formula & symmetry & system & experiment & theory & result \\
\hline
monoclinic Al$_2$GeSiO$_7$ & Cm, No. 8 & - & - & PBEsol & crystal density 3.833 g/cm^3; average nearest-neighbor distance 1.705 Å; lattice parameter a 6.352 Å; cell length b 7.838 Å; c-axis lattice parameter 4.925 Å; cell angle beta (conventional cell) 109.6 ° \\
La4N2Se3 & Pnnm & - & - & PBE & crystal density 5.755 g/cm^3; average nearest-neighbor distance 2.626 Å; lattice parameter a 7.196 Å; cell length b 15.94 Å; c-axis lattice parameter 4.127 Å; average Se-site bond length (first coordination sphere) 3.111 Å \\
rhombohedral ordered Mg$_{0.75}$Zn$_{0.25}$O & R$\bar{3}$m, No. 166 & - & - & PBEsol & crystal density 4.449 g/cm^3; average nearest-neighbor distance 2.106 Å; lattice parameter a 2.992 Å; c-axis lattice parameter 29.22 Å; shortest distance between zinc and a neighbouring atom 2.137 Å \\
hexagonal AlGeN$_2$ & P6$_3$/mmc, No. 194 & - & - & PBEsol & crystal density 4.801 g/cm^3; average nearest-neighbor distance 1.841 Å; lattice parameter a 3.031 Å; c-axis lattice parameter 11.10 Å; average distance from the Al site to its 6 nearest neighbors 2.010 Å \\
Pb2AsNbO6 & Pmm2 & - & - & r²SCAN & crystal density 7.568 g/cm^3; average nearest-neighbor distance 1.989 Å; lattice parameter a 4.048 Å; cell length b 8.168 Å; c-axis lattice parameter 4.501 Å; average distance from the As site to its 5 nearest neighbors 2.070 Å \\
trigonal GaAlYN$_3$ & P3m1, No. 156 & - & - & LDA & crystal density 6.040 g/cm^3; average nearest-neighbor distance 2.145 Å; lattice parameter a 3.109 Å; c-axis lattice parameter 7.477 Å; average distance from the Al site to its 6 nearest neighbors 2.110 Å \\
tetragonal ZnCuMg$_2$O$_4$ & P4mm, No. 99 & - & - & PBE & crystal density 5.130 g/cm^3; average nearest-neighbor distance 2.116 Å; lattice parameter a 3.027 Å; c-axis lattice parameter 8.530 Å; average distance from the Cu site to its 6 nearest neighbors 2.140 Å \\
BiSn & Fm-3m & - & - & PBE & crystal density 8.418 g/cm^3; average nearest-neighbor distance 3.185 Å; lattice parameter a 6.371 Å; average distance from the Sn site to its 3 nearest neighbors 3.185 Å \\
trigonal NbVN$_2$ & P3m1, No. 156 & - & - & PBE & crystal density 5.965 g/cm^3; average nearest-neighbor distance 1.910 Å; lattice parameter a 3.107 Å; c-axis lattice parameter 5.722 Å; average distance from the V site to its 4 nearest neighbors 1.917 Å \\
cubic Al$_4$RhCo$_3$ & Im$\bar{3}$m, No. 229 & biaxial ε$_∥$ = -1.5%, (110) plane & - & PBE & crystal density 6.764 g/cm^3; average nearest-neighbor distance 2.471 Å; shortest Al nearest-neighbour distance 2.471 Å; distance from aluminum to the furthest atom in its first coordination sphere 2.511 Å; lattice strain Δd/d$_0$ of the (110) planes 0.894 % \\
tetragonal AlRhTi$_2$ & P4/mmm, No. 123 & - & - & PBEsol & crystal density 6.329 g/cm^3; average nearest-neighbor distance 2.687 Å; lattice parameter a 3.801 Å; c-axis lattice parameter 4.098 Å; average distance from the Rh site to its 12 nearest neighbors 2.759 Å \\
cubic AlF$_3$ & Pm$\bar{3}$m, No. 221 & biaxial ε$_∥$ = -2%, (001) plane & unstrained AlF3 (trigonal, R-3c): density 3.1 g/cm³ & PBEsol & crystal density 3.029 g/cm^3; average nearest-neighbor distance 1.788 Å; shortest F nearest-neighbour distance 1.777 Å; distance from fluorine to the furthest atom in its first coordination sphere 1.823 Å; lattice strain Δd/d$_0$ of the (001) planes 0.512 % \\
trigonal ordered Al$_{0.5}$In$_{0.5}$P & P3m1, No. 156 & - & - & PBEsol & crystal density 4.002 g/cm^3; average nearest-neighbor distance 2.433 Å; lattice parameter a 3.889 Å; c-axis lattice parameter 19.36 Å; average P-site bond length (first coordination sphere) 2.515 Å \\
K2Be2AsSb & P-6m2 & - & - & PBEsol & crystal density 3.272 g/cm^3; average nearest-neighbor distance 2.709 Å; lattice parameter a 4.045 Å; c-axis lattice parameter 10.49 Å; average distance from the K site to its 12 nearest neighbors 3.512 Å \\
tetragonal ZnGeSn$_2$P$_4$ & I$\bar{4}$, No. 82 & - & - & PBE & crystal density 4.287 g/cm^3; average nearest-neighbor distance 2.459 Å; lattice parameter a 6.069 Å; c-axis lattice parameter 10.50 Å; average distance from the Sn site to its 4 nearest neighbors 2.622 Å \\
tetragonal LaGdSi$_4$ & I$\bar{4}$m2, No. 119 & - & - & PBEsol & crystal density 5.658 g/cm^3; average nearest-neighbor distance 2.589 Å; lattice parameter a 4.154 Å; c-axis lattice parameter 13.89 Å; average distance from the La site to its 12 nearest neighbors 3.152 Å \\